First-principles data

According to r2SCAN-D4//ωB97X-D3(BJ), electron-impact ion-pair formation from gas-phase CO(OH)$_2$ giving C(OH)$_2$⁺ and O⁻ (parent molecule: carbonic acid) (remark: not checked against measurements) has a thermodynamic threshold energy at 0 K of 14.09 eV.

At the r2SCAN with half a core hole level, an O atom (neighbours Ga at 1.80 Å (which has 4 O), In at 2.16 Å (6 O), In at 2.18 Å (5 O); 2.98 Å from the defect) at an O vacancy (charge +2; the missing O was bonded to 2 In and 1 Ga; nearest metals In at 2.5 Å, In at 2.6 Å, Ga at 2.9 Å, Ga at 3.1 Å and In at 3.5 Å) in indium gallium oxide (amorphous, 3 In per 1 Ga) (remark: such values missed their lab check; a learned potential made the glass) shows a shift in the O K-edge absorption threshold with respect to the same atom without the defect of -0.19 eV and a shift of the intensity-weighted mean energy of the O K-edge absorption vs. the same atom with the defect absent of 0.15 eV.

According to r2SCAN with a full core hole, an O atom (neighbours Zn at 1.85 Å (which has 3 O), Zn at 1.91 Å (4 O), In at 2.08 Å (6 O)) in low-density a-InGaZnO$_4$ model with ρ = 4.75 g·cm⁻³ (defect-free, quenched sample 2, 1 eV broadening, energy scale calibrated to ZnO's measured peak) (remark: such values missed their lab check; a learned potential made the glass) has a rising-edge energy at 0.25 Mb in the O K-edge absorption spectrum of 531.31 eV, a spectral centroid E$_c$ of the oxygen K-edge absorption in the range 528 to 548 eV of 538.43 eV, an oxygen K-edge absorption peak energy (1st of 2 peaks) of 535.1 eV and an O K-edge NEXAFS peak energy (2nd peak out of 2) of 540.5 eV.

At the GGA-PBEsol level, the band of the antisymmetric C-H stretch of CH3 bonded to N (the 3rd highest in wavenumber of 3 such; 2 modes per cell) at the reacting site after the step O-H* + Mo(NtBu)2(NMe2)2 → O-Mo(NtBu)2(NMe2)* + HNMe2 on α-cristobalite SiO$_2$(101) surface with 4.9 single silanol groups per nm² (1.6 nm² cell) (remark: such values missed their lab check in r2SCAN+rVV10; the product may have lower forms) shows a harmonic vibrational frequency (intensity-weighted average) of 2954 cm-1.